1. gaseous SbF2: PBE0-D3(BJ) molecular dipole moment 3.12 D, E_HOMO -6.34 eV, calculated E_gap (HOMO-LUMO) 3.28 eV, zero-point vibrational correction 8.8 kJ mol⁻¹, S°(298 K) 287 J/(mol K), harmonic ν̃ of the most intense IR band 620 cm⁻¹
2. potassium–hafnium neutral-atom pair in isolation, lowest electronic state located, positive if the negative end points away from Hf: scalar-relativistic r2SCAN dipole moment at R = 0.7 Å -0.73 D, dipole moment at R = 0.8 Å -0.52 D, dipole moment at R = 0.9 Å 0.34 D, dipole moment at R = 1 Å -0.57 D, dipole moment at R = 1.1 Å -0.25 D, dipole moment at R = 1.2 Å -0.12 D
3. gaseous ZrMe2, name: dimethylzirconium: ωB97M-V without VV10//ωB97X-D3(BJ) (remark: a ground state's spin is unsure) electric dipole moment 1.49 D
4. gaseous FeBr2(CO), name: dibromo(carbonyl)iron: ωB97M-V without VV10//ωB97X-D3(BJ) electric dipole moment 3.04 D
5. gaseous GaC6H16NO, the monomer of Ga2(dmae)2(Me)4, from the crystal with space group Pna21, hypothetical packing copied from the In analogue: rev-vdW-DF2 electric dipole moment 4.75 D, harmonic frequency of the softest vibrational mode 34 cm⁻¹
6. gaseous [CuI]2: PBE0-D3(BJ) molecular dipole moment 0.01 D, E_HOMO -6.96 eV, calculated E_gap (HOMO-LUMO) 5.10 eV, zero-point vibrational correction 5.4 kJ mol⁻¹, S°(298 K) 368 J/(mol K), harmonic ν̃ of the most intense IR band 221 cm⁻¹
7. gaseous WPhF5, name: pentafluoro(phenyl)tungsten: ωB97M-V without VV10//ωB97X-D3(BJ) electric dipole moment 3.50 D
8. potassium–thallium neutral-atom pair in isolation, lowest electronic state located, positive if the negative end points away from Tl: scalar-relativistic r2SCAN dipole moment at R = 1.3 Å -5.75 D, dipole moment at R = 1.4 Å -6.28 D, dipole moment at R = 1.5 Å -6.61 D, dipole moment at R = 1.6 Å -6.79 D, dipole moment at R = 1.8 Å -6.90 D, dipole moment at R = 2 Å -6.92 D
9. argon–potassium neutral-atom pair in isolation, lowest electronic state located, positive if the negative end points away from K: scalar-relativistic r2SCAN dipole moment at R = 0.45 Å 1.81 D, dipole moment at R = 0.5 Å 1.34 D, dipole moment at R = 0.6 Å 0.61 D, dipole moment at R = 0.7 Å 0.27 D, dipole moment at R = 0.8 Å 0.33 D, dipole moment at R = 0.9 Å 0.31 D
10. lithium–neon neutral-atom pair in isolation, lowest electronic state located, positive if the negative end points away from Ne: scalar-relativistic r2SCAN dipole moment at R = 0.6 Å 1.45 D, dipole moment at R = 0.7 Å 2.18 D, dipole moment at R = 0.8 Å 2.35 D, dipole moment at R = 0.9 Å 2.45 D, dipole moment at R = 1 Å 2.54 D, dipole moment at R = 1.1 Å 2.61 D
11. gaseous Si(CH2)(CH3)2(NHSi(CH3)3): ωB97X-D3(BJ) electric dipole moment 0.42 D
12. gaseous Ga(CH2SiMe3)3 (CH2SiMe3 has SMILES C[Si](C)(C)[CH2-]), from the crystal with space group P-1, 2 formula units per primitive cell, hypothetical packing copied from the In analogue: rev-vdW-DF2 electric dipole moment 0.19 D, mean Ga-C bond length 1.975 Å